Ba2MgBi2 [Cmc21], (110) surface, 14.4 Å film
functional: r²SCAN
calculated VBM–CBM gap: 0.8 eV

(101)-oriented CaLaCo₄Ge₄ surface [No. 123], 14.8 Å slab
functional: r2SCAN+rVV10
calculated VBM–CBM gap: 0.0 eV